First-principles data

ZnBe3Se4 in P-43m, no. 215 / HSE06 hybrid DFT / calculated VBM–CBM gap: 3.6 eV
Y2SiS in I41/amd, no. 141 / r2SCAN meta-GGA / volume per atom: 23 Å3/atom
CuZn2AlS4 in I-4, no. 82 / r2SCAN, averaged at 300 K / average effective mass of holes: 1.43 m₀
K2PdC6Sb2 in P-3m1, no. 164 / r2SCAN meta-GGA / phonon-limited resistivity at room temperature along the most conductive direction (r2SCAN): 14.51 micro-ohm cm / maximum-to-minimum directional resistivity ratio from the r²SCAN functional: 62.50 / phonon-limited resistivity at 77 K from the Ziman formula (r2SCAN): 3.83 micro-ohm cm / r2SCAN relative temperature coefficient of the electron-phonon resistivity, d(ln ρ)/dT, at room temperature: 0.452 % per K / Drude relaxation time at room temperature (r2SCAN): 18.3 fs / unscreened plasma frequency ωp from the r²SCAN functional: 3.52 eV
YCdSb in P4/nmm / r2SCAN, from the optical spectrum / intraband plasma energy ħω_p: 3.96 eV
Sc2InZrN2 in P63/mmc, no. 194 / r2SCAN meta-GGA / ΔEf: -1.6 eV per atom
LaYS2 in R-3m, no. 166 / DFT (PBEsol) / ρ(300 K): 15 micro-ohm cm
Mg2Cd in I4/mmm, no. 139 / DFT (PBEsol) / volume per atom: 21 Å3/atom
LiMgHg5 in P4/mmm, no. 123, wavelength: 250, thickness: 10 / DFT (PBEsol) / lowest plasma energy ħω_p over all polarisations: 6.58 eV / ratio of the second-largest to the largest principal plasma energy: 1 / R(250 nm): 58 % / plasmonic FOM (−Re ε/Im ε) at 250 nm: 1.37 / CIE L*: 91 / CIE a*: -1
Y2MgZn2 in I4/mmm / r2SCAN meta-GGA / hyperbolic window width ΔE: 0.00 eV / CIE L*: 84 / lowest plasma energy ħω_p over all polarisations: 3.11 eV
CsAsF4 (cesium tetrafluoroarsenate(III)) in P21, no. 4 / r2SCAN meta-GGA / net magnetic moment μ: 0.0 μ_B/atom
CaNiZn2 in Cmcm, no. 63 / r2SCAN meta-GGA / solar absorption efficiency of a flat surface: 33 % / plasmonic FOM (−Re ε/Im ε) at 633 nm: 0.67 / R(633 nm): 63 % / daylight transmittance at a film thickness of 10 nm: 34 % / variation of reflectance R with polarisation at 633 nm: 25 points / ratio of the second-largest to the largest principal plasma energy: 0.87